First-principles data

Q: What does CCSD(T) with measured sublimation enthalpies give for the reaction Ir(acac)(CO)2(g) + 3 H2O(g) → Ir(s) + 7 CO(g) + 13/2 H2(g) (acac: acetylacetonate)?
A: The reaction enthalpy at 298 K is 6.46 eV.

Q: What does r2SCAN+rVV10//rev-vdW-DF2 give for the reaction SiClOC(CH3)(CHC(CH3)(O))* → SiOC(CH3)(CHC(CH3)(O))* + Cl* on Ru/Si-terminated CsCl-type RuSi(110) (remark: the same calculation in rev-vdW-DF2 missed its lab check)?
A: The activation barrier from the adsorbed reactant is 0.96 eV.

Task: estimate the HSE06 result for a strontium dopant on a gallium site in GaN (gallium nitride) (total magnetic moment 1 μB for q = 0 and 0 μB for q = -1) (remark: such values missed their lab check).
Answer: emission width at 0 K (electron capture at charge 0) 0.39 eV

Task: estimate the DD-PBE0 on r2SCAN+rVV10 geometries result for rutile TiO2 codoped with 1 Al_Ti and 1 F_O per 8 f.u. (lowest-energy config. found, (001) film, ε_biaxial = -2%, SG Cm) (remark: not checked against measurements).
Answer: theoretical band gap 3.44 eV

Task: estimate the HSE06 on r2SCAN+rVV10 geometries result for a free-standing (110) slab of tetragonal (P42/nmc) HfO2 with 6 cation layers (indexed using lattice parameters 3.6, 3.6 and 5.2 Å, 1×2 simulation cell, nothing adsorbed, symmetry-restricted geometry) (remark: not checked against measurements; keeps its phase only while its symmetry is held; the k-mesh can miss a band edge).
Answer: electron affinity (from the bulk band edge, mean of both faces) 3.07 eV

Task: estimate the scalar-relativistic LDA result for an isolated system of one neutral selenium atom and one neutral rhenium atom (lowest electronic state found, unrestricted calculation) (remark: unlike r2SCAN's).
Answer: net number of unpaired spins (0.4 Å apart) 1, net number of unpaired spins (1.8 Å apart) 1, net number of unpaired spins (2 Å apart) 3 and net number of unpaired spins (2.2 Å apart) 3

Q: What does ωB97M-V//ωB97X-D3(BJ) give for the gas-phase ion-pair formation e⁻ + Mo(NCMe)2 → Mo(NCMe)⁻ + MeCN⁺ + e⁻ (NCMe: acetonitrile) (remark: not checked against measurements; a ground state's spin is unsure)?
A: The thermochemical threshold energy at 0 K is 11.71 eV.

Task: estimate the B2GP-PLYP-D3(BJ)//ωB97X-D3(BJ) result for gaseous GaI (name: gallium monoiodide).
Answer: vertical ionization energy 8.98 eV

Q: What does r²SCAN give for a bismuth dopant on a silicon site in β-silicon nitride (total magnetic moment 1 μB for q = 0 and 0 μB for q = -1, metastable configuration at q = -1) (remark: one charge is never the lowest (negative U))?
A: The mass-weighted displacement ΔQ between the charge states (0/-1) is 26.39 amu^½ Å and the largest displacement of an atom between the charge states (0/-1) is 1.75 Å.

Task: estimate the ωB97M-V/SMD//B3LYP-D4 result for the third transition state for cleavage of the Ta–O bond in the Ta2O5 cluster model TaO(OH)2-OTaO(OH)2 by H2PO4⁻ in aqueous solution (3 further explicit waters, etchant at 1 mol/L, a path on which the metal first binds the new group; at this point: Ta-O breaks).
Answer: Ta-O Wiberg bond order (bond to the leaving group) 0.04, intrinsic atomic orbital charge on the central Ta 1.92 e and intrinsic atomic orbital charge on the leaving O -0.84 e

Q: What does harmonic transition-state theory on RPBE//rev-vdW-DF2 give for CH3CHCH(ads) → CH2CHCH(ads) + H(ads) on CoAl(110) with mixed Al/Co termination (remark: may include the slab's own magnetism)?
A: The log10 of the forward rate constant in s⁻¹ (200 °C) is 3.0, the log10 of the forward rate constant in s⁻¹ (300 °C) is 4.7, the log10 of the forward rate constant in s⁻¹ (400 °C) is 5.8 and the log10 of the backward rate constant in s⁻¹ (300 °C, per site at unit coverages) is 4.8.

Q: What does ωB97M-V/C-PCM//B3LYP-D4 with no outer waters give for the aqueous equilibrium [Co(NH3)5(H2O)]³⁺ + NH3 ⇌ [Co(NH3)6]³⁺ + H2O (remark: the same calculation in ωB97M-V/SMD missed its lab check)?
A: The log10 of the binding constant at 25 °C is 8.4.

Q: What does transition-state theory on rev-vdW-DF2//r2SCAN+rVV10 give for the reaction SiH3CH3(g) → SiH2CH3* + H* (dissociative adsorption) at two bonded surface atoms (bare Ge and bare Ge) on Si(110) surface with its remaining dangling bonds terminated by H (lateral cell area of 1.25 nm²) (remark: r2SCAN+rVV10 missed its lab check on barriers)?
A: The log10 of the rate constant of crossing the barrier in s⁻¹ (from the adsorbed state, 800 °C) is 8.3 and the log10 of the rate constant of crossing the barrier in s⁻¹ (from the adsorbed state, 1000 °C) is 8.9.

Task: estimate the harmonic transition-state theory on rev-vdW-DF2 result for the dissociation of SiI3N(C(CH3)(NCH(CH3)2))(CH(CH3)2)* into SiI2N(C(CH3)(NCH(CH3)2))(CH(CH3)2)* and I* on the Si-terminated NiSi2(111) surface (remark: this method missed its lab check on barriers; the barrier may be too low, as DFT didn't follow the whole path).
Answer: log10 of the backward rate constant in s⁻¹ (300 °C, per site at unit coverages) -2.0 and log10 of the reaction probability per collision from the gas (300 °C) -5.3

Q: What does BEEF-vdW on rescaled rev-vdW-DF2 geometries give for Cl in place of one Si atom in the top plane of the Si-terminated hexagonal MoSi2(10-11) surface (Cl moves off-site on relaxation) (remark: the same calculation in rev-vdW-DF2 missed its lab check on pure metals; metastable, as the impurity lies lower away from the site)?
A: The substitution energy (Cl taken from gaseous HCl minus ½ H2, Si returned to solid Si) is -0.20 eV and the segregation energy (from the like site 4.5 Å deep, negative if this site is favored) is -4.74 eV.

Q: What does PBE0-D3(BJ)//ωB97X-D3(BJ) give for the gas-phase ion-pair formation e⁻ + MoCl4(PMe3) → MoCl4⁻ + PMe3⁺ + e⁻ (remark: not checked against measurements)?
A: The thermochemical threshold energy at 0 K is 6.41 eV.

Task: estimate the PBEsol on r2SCAN geometries result for the model's only Al atom bonded to three O, one Al and one W in the amorphous Al2O3 in a stack of pair of W(110) electrodes separated by amorphous Al2O3 (remark: atoms' shifts narrowly missed their lab check; one small model of the interface; the stack has a lower, rebuilt form; the shift's zero is unsure by a few tenths of an eV; the frozen core made Al's shifts 12% off in test molecules).
Answer: initial-state Al 2p binding-energy shift (relative to the mean line 3 to 5.5 Å from the metal in the amorphous Al2O3) -0.91 eV

Q: What does r2SCAN+rVV10 with PBEsol's Born charges and ε∞ give for rutile TiO2 codoped with 2 Y_Ti and 2 Cl_O per 8 f.u. (lowest arrangement found, stress-free, space group Imma, the ideal rutile cell's axes a ≤ b, single domain at 0 K and fixed strain) (remark: this method missed its lab check; undoped rutile TiO2 comes out much too soft)?
A: The lowest principal static permittivity is 28.3, the middle principal static permittivity is 39.0 and the highest principal static permittivity is 113.

Q: What does r2SCAN with half a core hole give for an O atom (of a hydroxyl; neighbours Ga at 1.91 Å (which has 4 O), Zn at 2.08 Å (5 O), In at 2.57 Å (6 O); H at 0.997 Å; 1.0 Å from the defect) at interstitial H (charge +1; as a hydroxyl; nearest metals Ga at 2.3 Å, Ga at 2.5 Å, Zn at 2.7 Å, Ga at 3.3 Å and In at 3.3 Å) in amorphous InGaZnO_x (In/Ga/Zn molar ratio 2/1/2) (remark: such values missed their lab check; a learned potential made the glass; includes a lasting rearrangement of the glass)?
A: The shift of the onset of the O K-edge absorption (relative to the same atom without the defect) is 1.35 eV and the shift of the centroid of the O K-edge absorption (relative to the same atom without the defect) is 1.31 eV.

Q: What does scalar-relativistic r2SCAN give for an isolated system of one neutral palladium atom and one neutral iridium atom (lowest state found, referenced to the free atoms) (remark: not checked against measurements)?
A: The interaction energy (0.4 Å apart) is 7933.1 eV, the interaction energy (0.45 Å apart) is 5492.8 eV, the interaction energy (0.5 Å apart) is 3903.7 eV, the interaction energy (0.6 Å apart) is 2125.1 eV, the interaction energy (0.7 Å apart) is 1217.6 eV and the interaction energy (0.8 Å apart) is 707.2 eV.

Q: What does DD-RSH-CAM give for bromine on a lattice site in C (carbon) in #227?
A: The highest stable charge is 3 e and the lowest stable charge is -1 e.

Q: What does LAK on r2SCAN geometries give for an O atom (bonded to 1 In, 1 Ga and 1 Zn; to 2 In, 1 Ga and 1 Zn without the defect; 2.31 Å from the defect) at an O vacancy (charge +2; the missing O was bonded to 2 In and 2 Ga; nearest metals Ga at 2.2 Å, In at 2.3 Å, In at 2.5 Å, Ga at 2.8 Å and Zn at 3.3 Å) in amorphous InGaZnO_x (In/Ga/Zn molar ratio 4/1/1) (remark: such values missed their lab check; a learned potential made the glass; includes a lasting rearrangement of the glass)?
A: The quadrupole coupling C_Q of ¹⁷O is 2.73 MHz.

Task: estimate the RPBE-D3//r2SCAN+rVV10 result for H2Se adsorbed on Si(100)-(2×1), with one H on each dimer atom (coverage 0.85 per nm², intact) (remark: not checked against measurements).
Answer: adsorption energy (negative if bound) -0.19 eV

Task: estimate the binary-encounter-Bethe (BEB) theory on Hartree-Fock orbitals with an ωB97M-V threshold result for gaseous SnH2(tBu) (name: (tert-butyl)dihydridotin) (remark: not checked against measurements).
Answer: electron-impact ionization rate coefficient (Maxwellian electrons, kT = 2 eV) 7.2e-16 m³/s, electron-impact ionization rate coefficient (Maxwellian electrons, kT = 3 eV) 4.5e-15 m³/s, electron-impact ionization rate coefficient (Maxwellian electrons, kT = 5 eV) 2.5e-14 m³/s and electron-impact ionization rate coefficient (Maxwellian electrons, kT = 10 eV) 1.2e-13 m³/s

Task: estimate the r2SCAN+rVV10 result for tetragonal P42/nmc Hf0.5Zr0.5O2 (Hf16Zr16O64 SQS supercell, one configuration, matched to the polar phase's (111) plane at +1% biaxial strain, own lowest-energy orientation) (remark: not checked against measurements).
Answer: shortest edge of the pseudocubic cell 5.077 Å, middle edge of the pseudocubic cell 5.078 Å and longest edge of the pseudocubic cell 5.212 Å

Task: estimate the rev-vdW-DF2 result for the reaction CO2* → CO* + O* on Mo(110) precovered with 6.2 O per nm² (1.12 nm² cell) (remark: not checked against measurements).
Answer: reaction energy (each species adsorbed separately) -1.51 eV

Q: What does r2SCAN+rVV10 give for the reaction H(g) + CH3* → CH4(g) (abstraction by a radical) at a surface C atom on otherwise hydrogen-terminated 4H-SiC(000-1) surface (H on an adjacent C atom, 0.98 nm² surface cell) (remark: charges from the smooth valence density)?
A: The Bader charge of the reacting H atom at the transition state is -0.06 e.

Task: estimate the HSE06 on r2SCAN+rVV10 geometries result for polar orthorhombic (Pca21) HfO2 with Y on 3.12% of the cation sites and Nb on 3.12% of the cation sites (zero stress, single Hf30YNbO64 SQS, lowest-energy unconstrained switching path found, 32 f.u. reversed).
Answer: theoretical band gap (at the transition state) 4.68 eV

Task: estimate the r²SCAN result for an ordered alloy with Si on 1 of 8 N sites in AlN in P63mc (wurtzite structure, neutral Al8N7Si cell of symmetry P3m1, in tension along [0001], other stresses relaxed) (remark: run without spin, though a magnetic state lies lower at the highest stress).
Answer: transverse strain (perpendicular to the load and to [2-1-10], at 10.4% tensile strain) -1.6 %, transverse strain (perpendicular to the load and to [2-1-10], at 10.7% tensile strain) -1.6 % and transverse strain (perpendicular to the load and to [2-1-10], at 11% tensile strain) -1.6 %

Task: estimate the B3LYP-D4/C-PCM with no outer waters result for aqueous C4H6NO4⁻ (singlet, protonated at amine N; ligand, in any protonation state: iminodiacetate).
Answer: highest harmonic wavenumber 3431 cm-1

Task: estimate the r2SCAN-D4//ωB97X-D3(BJ) result for the gas-phase dissociative ionization e⁻ + HNCO → NCO⁺ + H + 2 e⁻ (parent molecule: isocyanic acid).
Answer: thermochemical threshold energy at 0 K 16.34 eV

Task: estimate the PBE0-D3(BJ) result for the gas-phase reaction SbCl3(NH2Me) → SbCl3 + MeNH2.
Answer: Sb-N distance to the leaving ligand in the reactant 2.594 Å, total Wiberg-Mayer bond order to the leaving ligand 0.24, relaxed force constant of the bond that breaks 34 N/m, Bader charge on the leaving ligand in the reactant 0.09 e and electronic dissociation energy to unrelaxed fragments 69 kJ/mol